First-principles data

Calculations on a foreign Cd atom on the (111) crystal face of Ni (Fm3̄m, #225) (surface: vicinal (332) (unreconstructed), step: B (close-packed, triangular microfacet), terrace width: 11.3 Å, line density: 1 Cd/7.3 Å of step, site: substitutional Cd_Ni in the step edge) with r2SCAN+rVV10 on rescaled PBEsol geometries yield an atomic magnetic moment of cadmium of 0.0 Bohr magnetons.